DFT results

RPBE predicts that a (100)-oriented Hf surface (Fm3̄m) has an adsorption energy of H by RPBE of -0.60 eV, an adsorption energy of S by RPBE of -3.49 eV and an adsorption energy of H less that of S by RPBE of 2.88 eV.

RPBE predicts that the (100) surface of monoclinic CoSb2 (P21/c) has an adsorption energy of H by RPBE of -0.01 eV, an adsorption energy of S by RPBE of -0.203 eV and an adsorption energy of H less that of S by RPBE of 0.19 eV.

RPBE gives the (10-10) surface of Ti4In2CN (P-3m1) (slab: large) an adsorption energy of H by RPBE of -0.43 eV, an adsorption energy of OH by RPBE of -1.141 eV and an adsorption energy of H less that of OH by RPBE of 0.71 eV.

RPBE gives a (001)-oriented Ag₂BaGeS₄ surface (I4̄2m) (remark: relaxed again to a c axis 6% longer than its try's) an adsorption energy of H by RPBE of 0.79 eV.

RPBE predicts that a (011)-oriented IrGe surface (Pnma) has an adsorption energy of H by RPBE of -0.40 eV, an adsorption energy of O by RPBE of 1.42 eV and an adsorption energy of H less that of O by RPBE of -1.82 eV.

RPBE predicts that a (110)-oriented InReTi₂ surface (Fm3̄m) (slab: large) has an adsorption energy of H by RPBE of -0.92 eV.

RPBE predicts that a (112̄1)-oriented PbIrTb surface (P6̄2m) has an adsorption energy of H by RPBE of -0.521 eV, an adsorption energy of CO by RPBE of -1.83 eV and an adsorption energy of H less that of CO by RPBE of 1.31 eV.

RPBE predicts that a (121)-oriented Ga₃Mn₂ surface (P4/m) has an adsorption energy of H by RPBE of -0.08 eV, an adsorption energy of Cl by RPBE of -0.73 eV and an adsorption energy of H less that of Cl by RPBE of 0.65 eV.

RPBE predicts that a (011̄2)-oriented Sc₃SbTe₂ surface (R3̄m) has an adsorption energy of H by RPBE of -0.55 eV.

RPBE gives a (112̄0)-oriented VTiO₃ surface (R3̄) (slab: large) an adsorption energy of H by RPBE of -0.39 eV, an adsorption energy of N by RPBE of -0.74 eV and an adsorption energy of H less that of N by RPBE of 0.35 eV.

RPBE gives a (001)-oriented Pd₃B surface (Pnma) an adsorption energy of H by RPBE of -0.26 eV, an adsorption energy of OH by RPBE of -0.76 eV and an adsorption energy of H less that of OH by RPBE of 0.50 eV.

RPBE gives Pd4Au3Zn (P4/mmm) an adsorption energy of H by RPBE of -0.25 eV, an adsorption energy of S by RPBE of -0.69 eV and an adsorption energy of H less that of S by RPBE of 0.44 eV.